compound	space group	theory	calculated lowest direct bandgap [eV]
Cd2Pb3Se5	R-3m	BLYP	0.710